DFT results

Calculations on an O atom (bonded to 3 In and 1 Ga; 3.34 Å from the defect) at an O vacancy holding one H (charge -1; as H on metal; the missing O was bonded to 2 In and 2 Zn; nearest metals In at 1.7 Å, In at 2.0 Å, Zn at 2.3 Å, Zn at 2.9 Å and Ga at 3.6 Å) in amorphous multicomponent oxide with In, Ga and Zn cations in a mole ratio of 5:1:3 with LAK on r²SCAN geometries (remark: such values missed their lab check; a learned potential made the glass; it may ionize in a larger cell; metals trap two of the electrons, and in HSE06 such forms are almost never as stable as charge +1) yield a quadrupole coupling C_Q of ¹⁷O of -2.61 MHz.
Calculations on a Sc atom occupying an Al lattice site (ScAl) in GaAl₇N₈ (Cm) (an ordered alloy, on the 2a site with 4 N neighbours at a mean 1.90 Å, in the growth that favours it most, with chemical potentials relative to the elements of -3.06 eV for Sc and -1.96 eV for Al) with r²SCAN with HSE06 band edges (remark: not checked against measurements) yield a formation energy with Fermi level at valence band top (charge 0) of 1.23 eV, a formation energy with Fermi level at valence band top (charge -1) of 6.82 eV and a formation energy with Fermi level in mid gap of 1.23 eV.
Calculations on an O atom (bonded to 3 In and 1 Zn; 3.58 Å from the defect) at interstitial H (charge -1; as a hydroxyl; nearest metals In at 2.4 Å, In at 2.7 Å, In at 2.7 Å, In at 2.8 Å and Zn at 2.8 Å) in amorphous In-Zn oxide (In:Zn = 2:1) with HSE06 on r²SCAN geometries (remark: such values missed their lab check; a learned potential made the glass; the structure isn't a minimum in HSE06; it may ionize in a larger cell; metals trap two of the electrons, and in HSE06 such forms are almost never as stable as charge +1) yield a quadrupole coupling C_Q of ¹⁷O of -3.04 MHz.
With HSE06 on r²SCAN geometries, we obtain for a Zn atom (neighbours O at 1.90, 1.95 and 2.09 Å; nearest metal Zn at 2.82 Å; 1.38 Å from the defect) at an O vacancy with one H 3.6 Å away (charge 0; as H on metal; the missing O was bonded to 1 Ga and 3 Zn; the metals nearest to the vacant site are Zn at 1.4 Å, Ga at 1.8 Å, Ga at 3.2 Å, Zn at 3.4 Å and Ga at 3.6 Å) in amorphous multicomponent oxide with In, Ga and Zn cations in a mole ratio of 1:3:2 (remark: not checked against measurements; a learned potential made the glass; the isotropic part lacks core polarization; this form is never the stable one in HSE06) an isotropic ⁶⁷Zn hyperfine coupling of 149 MHz, a principal ⁶⁷Zn hyperfine value (smallest in size) of 141 MHz, a principal ⁶⁷Zn hyperfine value (middle in size) of 143 MHz and a principal ⁶⁷Zn hyperfine value (largest in size) of 163 MHz.
Calculations on an ordered monolayer of the thiol C11H25NS (R-SH → RS* + ½ H2, R = 11-aminoundecyl) on pristine Pt(111) (5 molecules per nm², 1 per cell) with rev-vdW-DF2 (remark: this kind of calculation missed its lab check) yield a monolayer thickness (from the uncoated surface's top atom to the molecules', not counting H) of 14.9 Å.
Calculations on the reaction Se-Se + H2 → Se-H + H-Se of one molecule with one Se-Se bond in amorphous-phase As₂Se₃ (at one 2.36 Å bond picked as typical, with the attacked Se bonded to 1 Se and 1 As, and the leaving Se to 1 Se and 1 As at an angle of 97° to the bond) with r²SCAN+rVV10 (remark: a learned potential made the glass) yield a zero-point correction to the energy of the molecule beside the bond before it reacts (relative to the free gas and the empty glass) of 0.10 eV and a zero-point correction to the reaction energy (from the free gas and the empty glass) of 0.13 eV.
Calculations on the mean spectrum of 8 random O atoms in amorphous GaZnO_x (Ga/Zn = 1/1) (defect-free, quenched sample 7, 1 eV broadening, energy scale calibrated to ZnO's measured peak) with LAK with a full core hole on r²SCAN geometries (remark: such values missed their lab check; a learned potential made the glass) yield an onset of the O K-edge absorption (where the cross-section reaches 0.25 Mb) of 532.32 eV, a centroid of the O K-edge absorption (over 528 to 548 eV) of 538.61 eV and a peak energy of the O K-edge absorption (the only peak) of 534.7 eV.
With DD-PBE0 on HSE06 geometries, we obtain for the Mg–H complex (Mg(Hf)–Hᵢ) in HZO (HfZrO₄) (Pc) (polar orthorhombic phase, Hf and Zr in alternate (001) planes, charge 0, spin 1/2, about C1 symmetry, nucleus: O with 1 Mg at 2.10 Å, 1 Hf at 2.27 Å and 1 Zr at 2.27 Å, with the most spin) (remark: this charge is never the stable one) an isotropic ¹⁷O hyperfine coupling a of -43.0 MHz, an axial ¹⁷O hyperfine coupling b (A∥ = a + 2b) of -123 MHz, a quadrupole coupling eQVzz/h of ¹⁷O of -14.1 MHz and a net spin on the atom (in its Voronoi cell) of 0.827 electrons.